Task: estimate the HSE06 result for the silver-hydrogen pair (Ag_Si–H_i) in diamond cubic Si (Fd-3m, #227) (net magnetization 1 μB (q = +1), 2 μB (q = 0)) (remark: the spin is unsure).
Answer: ε(+/0) − E_v 0.20 eV and E_c − ε(+/0) 0.94 eV

Q: What does PBEsol on r²SCAN+rVV10 geometries give for Mg substituting for Al at the 180° domain wall on (10-10) in wurtzite AlN (zigzag polarity inversion boundary (IDB*), +2% biaxial strain normal to [0001], defect charge -1 e, one defect for every 93 Å² of boundary, boundary forced to advance as a plane) (remark: not checked against measurements)?
A: The activation energy for motion of an equal area of pristine domain wall is 2.288 eV.